Simulation summary

Formula & Symmetry & Case & Functional & Energy of formation [eV/atom] \\
\hline
Br$_8$In$_2$PaRb & P2/m & - & r2SCAN+rVV10 & -1.3 \\
CCr$_3$P & Cmcm & - & r2SCAN & -0.2 \\
Cu$_2$Cd$_{0.5}$Fe$_{0.5}$GeSe$_4$ & I$\bar{4}$2m & randomly mixed alloy & r2SCAN & -0.4 \\
CdI$_2$O$_2$Pb$_2$ & C2/m & - & r2SCAN+rVV10 & -1.1 \\